Computed values

| formula | symmetry | system | functional | result |
|---|---|---|---|---|
| orthorhombic GeSi8C | Imm2 | +3.38% shear strain between [010] and [100] | GFN1-xTB (tight binding) | energy relative to the unstrained structure 2.547 meV/atom; shear stress 1.230 GPa |
| cubic cesium lead fluoride | Pm-3m | -0.75% biaxial strain in the (001) plane | MACE-MPA-0 (machine-learned potential) | energy relative to the unstrained structure 0.755 meV/atom; average of the two in-plane principal stresses (tension taken as positive) -0.694 GPa |
| monoclinic ZrTiGe2Si2 | P2 | -0.5% biaxial strain in the (001) plane | MACE-MPA-0 (machine-learned potential) | energy relative to the unstrained structure 0.631 meV/atom; average of the two in-plane principal stresses (tension taken as positive) -1.267 GPa |
| cubic Mo6PtAl | Pm-3 | +2% uniaxial strain along [001], other dimensions held | PBEsol | energy relative to the unstrained structure 8.833 meV/atom; uniaxial stress σ (positive in tension) 9.454 GPa |
| monoclinic La2YLuO6 | P21/c | +3% biaxial strain in the (001) plane, other dimensions held | MACE-MPA-0 (machine-learned potential) | energy relative to the unstrained structure 26.24 meV/atom; average of the two in-plane principal stresses (tension taken as positive) 8.576 GPa |
| PtNiS2 | Pmmm | +1.5% biaxial strain in the (001) plane | SevenNet-l3i5 (machine-learned potential) | energy relative to the unstrained structure 2.992 meV/atom; average of the two in-plane principal stresses (tension taken as positive) 1.829 GPa |
| hexagonal boron nitride | P-6m2 | -0.8% biaxial strain in the (0001) plane | rev-vdW-DF2 | energy relative to the unstrained structure 4.057 meV/atom; average of the two in-plane principal stresses (tension taken as positive) -9.069 GPa |
| WRe | Cmmm | +2% biaxial strain in the (100) plane, other dimensions held | EAM (force field) | energy relative to the unstrained structure 35.14 meV/atom; average of the two in-plane principal stresses (tension taken as positive) 17.01 GPa |